Simulation summary

V_As near the interface of coherently strained In0.5Ga0.5As on InP(001), 6.6 angstroms inside the In0.5Ga0.5As from interface 1, at a site with 2 Ga and 2 In bonds | DFT-HSE06 (remark: one site in one model; shallow levels aren't counted) | defect charge q stable over the whole In0.5Ga0.5As bandgap 1 e
O interstitial near the interface between Al2O3 and As-terminated In0.5Ga0.5As(001), 5.2 Å into the amorphous Al2O3 from interface 2, the lower As-terminated (001) face of In0.5Ga0.5As against Al2O3, bonded to 3 Al at charge -2 | DFT-r2SCAN (remark: one site in one model; shallow levels aren't counted) | defect charge q stable over the whole In0.5Ga0.5As bandgap -2 e